First-principles data

| compound | symmetry | functional | average DOS within approximately ±0.4 eV of the Fermi level [states/eV per atom] |
|---|---|---|---|
| Hf$_{3}$Ni$_{2}$Si$_{3}$ | Cmcm, No. 63 | DFT-PBE | 0.481 |